Ba$_{3}$CuGa$_{2}$(111) surface (C2/c, monoclinic) by GGA-PBEsol -> surface energy 0.6 J/m2
Ge$_{3}$Se$_{4}$ (P-1, triclinic) by r2SCAN+rVV10 -> net magnetic moment 0.0 μB/atom
cubic perovskite SrVO$_{3}$ by GGA-PBEsol -> bulk modulus 201 GPa
CaMgPt$_{2}$P$_{2}$(11-2) surface (P-3m1, trigonal) by r2SCAN meta-GGA -> surface energy 0.7 J/m2
beta-Mn-type Mo$_{3}$Al$_{2}$C(110) surface by RPBE -> adsorption energy of H by RPBE -0.73 eV
Ca$_{2}$Pt$_{7}$InP$_{3}$(116) surface (I-4m2, tetragonal) by r2SCAN meta-GGA -> adsorption energy of whole O2 in r2SCAN -1.46 eV
YPS4 (I41/acd) by r2SCAN+rVV10 -> formation energy -1.2 eV/atom
HfTa$_{2}$N (P4/nmm, tetragonal), dilute limit of Cd doping by r2SCAN meta-GGA -> heat of solution of Cd 1.16 eV, heat of solution of Cd at saturation 1.16 eV, change of volume by one atom of Cd 0.2 Å³
pyrochlore Cd$_{2}$Ta$_{2}$O$_{7}$ by r2SCAN meta-GGA -> density 8.27 g/cm³, energy above competing phases -27 meV/atom, cohesive energy 5.92 eV/atom
AgInSnSe$_{4}$ (I-4, tetragonal) by r2SCAN+rVV10 -> shear modulus 15 GPa, Young's modulus 40 GPa
HoTaN$_{2}$ (R-3m, rhombohedral) by r2SCAN meta-GGA -> volume 12 Å³/atom
Na$_{4}$Ni$_{5}$O$_{10}$ (P-1, triclinic) by HSE06 hybrid DFT -> bulk modulus in HSE06 123 GPa, shear modulus in HSE06 72 GPa, Young's modulus in HSE06 180 GPa